First-principles data

r2SCAN+rVV10 gives a Cr_{B} center in h-BN a net atomic charge of Cr from Bader analysis, defect charge state +1 of 1.72 e and a net atomic charge of Cr from Bader analysis, defect charge state 0 of 1.56 e.
DFT-r2SCAN predicts that a Cr_{Hf} center in ferroelectric orthorhombic HfO2 has a net atomic charge of Cr from Bader analysis, defect charge state +2 of 2.28 e, a net atomic charge of Cr from Bader analysis, defect charge state +1 of 2.19 e, a net atomic charge of Cr from Bader analysis, defect charge state 0 of 2.07 e, a net atomic charge of Cr from Bader analysis, defect charge state -1 of 1.88 e, a net atomic charge of Cr from Bader analysis, defect charge state -2 of 1.50 e and a net atomic charge of Cr from Bader analysis, defect charge state -4 of 0.86 e.
DFT-r2SCAN gives Cr on Ba's site in tetragonal BaTiO3 (P4mm) (remark: the perfect host is probably unstable at 0 K) a net atomic charge of Cr from Bader analysis, defect charge state +4 of 2.22 e, a net atomic charge of Cr from Bader analysis, defect charge state +3 of 2.09 e, a net atomic charge of Cr from Bader analysis, defect charge state +1 of 1.75 e and a net atomic charge of Cr from Bader analysis, defect charge state 0 of 1.41 e.
DFT-HSE06 gives substitutional defect Cr_S in an unsupported 2H-MoS2 sheet one monolayer thick (remark: such sites, shapes and spins missed their lab check) a Bader charge of the Cr atom in charge state -1 of 0.69 e.